{"formula": "TiSi5O12", "sg": "C2", "xc": "DFT-r2SCAN", "density [g/cm³]": 2.66, "energy above competing phases [meV/atom]": 39, "cohesive energy [eV/atom]": 6.48}
{"formula": "triclinic Rb32AcTi7O31F", "sg": "P1, no. 1", "xc": "r2SCANh", "density [g/cm³]": 4.03, "energy above competing phases [meV/atom]": 18}